DFT results

Task: estimate the harmonic transition-state theory on rev-vdW-DF2 result for SiH4* → SiH3* + H*, Ni/Si-terminated NiSi(111), 1.9 Me-amd nm⁻² precoverage (1.54 nm² cell, Me-amd: N,N'-dimethylacetamidinate) (remark: this method missed its lab check on clean surfaces' barriers; the search may have missed a lower arrangement of the layer).
Answer: log10 of the reaction probability per collision from the gas (300 °C, if the layer doesn't block it) -3.4

Q: What does r²SCAN ΔSCF on r²SCAN+rVV10 geometries give for an N atom (bonded to N, and to N of the surface) of intact adsorbed N2O on pristine AlN (10-10) facet (at a coverage of 1.08/nm²) (remark: its lab check passed, but had no case like this)?
A: The core-level N 1s binding energy (from the vacuum level of the adsorbate-free surface, calibrated to one measured line) is 404.91 eV, the core-level N 1s binding-energy shift (relative to the substrate's own line) is 3.80 eV, the initial-state part of the N 1s shift (relative to the substrate's own line) is 3.15 eV and the final-state (screening) part of the N 1s shift (relative to the substrate's own line) is 0.65 eV.

Task: estimate the r²SCAN ΔSCF on r²SCAN+rVV10 geometries result for a surface Hf atom (bonded to 6 O; 1.7 Å below the adsorbate-free surface's top heavy atom) beside reacted Hf(NMe2)4 (turned into C8H25HfN4 (with H from the slab, on N and O)) on aminated m-HfO2(001) with 3.8 bridging NH2/nm² and 3.8 bridging OH/nm² (at a coverage of 0.95/nm²) (remark: its lab check passed, but had no case like this; the surface is metastable, as it has a lower form; other products may be lower; less sure for a transition metal in a compound).
Answer: core-level Hf 4f7/2 binding-energy shift (relative to the substrate's own line) -0.44 eV, initial-state part of the Hf 4f7/2 shift (relative to the substrate's own line) -0.54 eV and final-state (screening) part of the Hf 4f7/2 shift (relative to the substrate's own line) 0.10 eV

Task: estimate the all-electron r²SCAN ΔSCF on r²SCAN+rVV10 geometries result for an O atom (bonded to C) of gaseous acetaldehyde (MeCHO) (in the isolated-molecule limit).
Answer: core-level O 1s binding-energy shift (relative to O bonded to 2 H in gaseous H2O) -1.45 eV

Q: What does HSE06 on r²SCAN geometries give for an O atom (bonded to 3 Ga; 2.68 Å from the defect) at an O vacancy with one H 2.6 Å away (charge -1; as H on metal; the missing O was bonded to 3 Ga; the metals nearest to the vacant site are Ga at 1.4 Å, Ga at 1.6 Å, Ga at 2.2 Å, Ga at 3.4 Å and Zn at 3.4 Å) in a-Ga-Zn-O (cation ratio Ga:Zn = 2:1) (remark: such values missed their lab check; a learned potential made the glass; metals trap two of the electrons)?
A: The quadrupole coupling C_Q of ¹⁷O is 6.02 MHz.

Task: estimate the ωB97M-V/SMD//B3LYP-D4 result for the third transition state in the aqueous cleavage of the Si-O bond of Si-OH at a corner of the cage Si4O6, whose other corners bear H (a cluster model of SiO2) by OH⁻ (3 further explicit waters, etchant at 1 mol/L, associative path; at this point: Si-O breaks).
Answer: Si-O Wiberg bond order (bond to the leaving group) 0.14, intrinsic atomic orbital charge on the central Si 1.82 e and intrinsic atomic orbital charge on the leaving O -0.76 e

Task: estimate the r²SCAN+rVV10 result for the reaction H(g) + F* → HF(g) (abstraction by a radical) at a surface C atom on otherwise H-terminated diamond (111) surface (neighbouring C site occupied by H, cell area 0.88 nm²).
Answer: H-F distance at the transition state (a bond that the reaction forms) 1.31 Å, C-F distance at the transition state (a bond that the reaction breaks) 1.72 Å and lower bound on the transition state's imaginary frequency 1127 cm-1

Task: estimate the ωB97M-V/SMD//B3LYP-D4 result for the first transition state for NH3-assisted hydrolysis of the Si–Ge bond in SiH(GeH3)2-GeH3 (SiGe cluster model) in aqueous solution (3 further explicit waters, etchant at 1 mol/L, direct path with no adduct; at this point: Si-O forms, Si-Ge breaks and H transfer).
Answer: Si-Ge Wiberg bond order (bond to the leaving group) 0.72, intrinsic atomic orbital charge on the central Si 0.43 e, intrinsic atomic orbital charge on the leaving Ge 0.00 e and Si-O Wiberg bond order (forming bond) 0.33